| Crystal | Symmetry | System | Theory | Remark | Defect–defect interaction energy (negative if attractive) [eV] |
|---|---|---|---|---|---|
| Be13AsTe12 | P1 | close pair | HSE06+D3(BJ) | doubtful: it includes the strain energy of another functional's geometry | -0.013 |